[r²SCAN] chalcopyrite ZnSiP2 in I-42d, (110) surface, 9.5 Å film: calculated smallest valence-to-conduction band gap at the same k-point = 1.336 eV [lab value: bulk ZnSiP2 (I-42d): smallest direct gap = 3.03 eV (80 K, thermoreflection)]
[PBEsol] FeCoNi2 in Pmmm, (110) surface, 4.0 Å film: magnetic moment = 1.44 μB per atom
[HSE06@PBE] Li2Si2O5 in Ccc2, neutral interstitial Si, 36-site supercell: calculated widest DOS gap near the Fermi level EF = 3.541 eV, calculated HOMO-LUMO energy gap ΔEHL = 3.541 eV
[PBE] YCoGa5 in P4/mmm, neutral vacancy on the Ga sublattice (12-fold site), vs. pure elements, 28 atoms/cell: formation enthalpy = 1.18 eV
[PBE] Na3VO4 in I-42m: calculated smallest valence-to-conduction band gap at the same k-point = 4.130 eV
[PBE] NiSnSb2 in R3m, (11-20) facet, 6.3-Å-thick slab: work function φ = 4.44 eV
[HSE06@PBE] BaSrO4 in Pmn2_1, (100) facet, 10.1-Å-thick slab: calculated smallest valence-to-conduction band gap at the same k-point = 3.951 eV
[PBE+D3(BJ)] Sb4SeS3I4 in Pm (remark: doubtful): hole effective mass mh* harmonically averaged over directions = 1.120 mₑ
[PBE0@PBE] InGa3P4 in Cm, (010) facet, 9.8-Å-thick slab: calculated smallest valence-to-conduction band gap at the same k-point = 2.766 eV
[PBE] HfGeO4 in I41/a, neutral Ge-on-Hf antisite, 24-atom cell, from the pure elements (remark: doubtful): formation enthalpy = 8.10 eV
[PBE] Ge2SnSiO8 in P-1: crystallographic density Dx = 5.840 g/cc, average nearest-neighbor distance = 1.860 Å, unit-cell edge length a = 4.526 Å, lattice parameter b = 5.359 Å, lattice constant c = 5.362 Å, avg. distance from Si to its 6 NNs = 1.833 Å
[optB88-vdW] HfPt2S5Te in Cm: E_form = -0.84 eV per atom